r²SCAN+rVV10 run on CdGa₄Sb₄S (space group R3m, No. 160) finished: mean Cd on-site force constant = 73 N/m, mean Ga on-site force constant = 139 N/m, mean Sb on-site force constant = 158 N/m, mean S on-site force constant = 111 N/m
r²SCAN run on SrZn₂P₂ (space group P3̄m1, No. 164) finished: mean Sr on-site force constant = 86 N/m, mean Zn on-site force constant = 79 N/m, mean P on-site force constant = 133 N/m
r²SCAN run on NaZnPO4 (space group P21/c) finished: mean Na on-site force constant = 58 N/m, mean Zn on-site force constant = 192 N/m, mean P on-site force constant = 1022 N/m, mean O on-site force constant = 345 N/m
r²SCAN+rVV10 run on Ni(O₂)₂F₂ (space group Pca2₁, No. 29) finished: mean Ni on-site force constant = 294 N/m, mean O on-site force constant = 386 N/m, mean F on-site force constant = 130 N/m
r²SCAN run on AgIrAsO6 (space group P-31c) finished: mean Ag on-site force constant = 87 N/m, mean Ir on-site force constant = 680 N/m, mean As on-site force constant = 387 N/m, mean O on-site force constant = 223 N/m
r²SCAN+rVV10 run on CsAl(NH₂)₄ (space group P4/n, No. 85) finished: mean Cs on-site force constant = 35 N/m, mean Al on-site force constant = 411 N/m, mean N on-site force constant = 609 N/m, mean H on-site force constant = 261 N/m
r²SCAN+U run on ZnMnWO₆ (space group P4₂nm, No. 102) finished: mean Zn on-site force constant = 138 N/m, mean Mn on-site force constant = 428 N/m, mean W on-site force constant = 545 N/m, mean O on-site force constant = 239 N/m
r²SCAN run on L21 Fe₂MnSi finished: mean Fe on-site force constant = 213 N/m, mean Mn on-site force constant = 231 N/m, mean Si on-site force constant = 182 N/m
r²SCAN+U run on CsMnGa2(PO4)3·2H2O (space group C2/c) finished: mean Cs on-site force constant = 37 N/m, mean Mn on-site force constant = 155 N/m, mean Ga on-site force constant = 331 N/m, mean H on-site force constant = 269 N/m, mean P on-site force constant = 1019 N/m, mean O on-site force constant = 387 N/m
r²SCAN+rVV10 run on MgSnAsP (space group I2₁2₁2₁, No. 24) finished: mean Mg on-site force constant = 99 N/m, mean Sn on-site force constant = 178 N/m, mean As on-site force constant = 146 N/m, mean P on-site force constant = 150 N/m
r²SCAN+U run on LiMoO2 (space group R-3m) finished: mean Li on-site force constant = 39 N/m, mean Mo on-site force constant = 362 N/m, mean O on-site force constant = 188 N/m
r²SCAN run on zircon-type scandium orthoarsenate finished: mean Sc on-site force constant = 212 N/m, mean As on-site force constant = 799 N/m, mean O on-site force constant = 279 N/m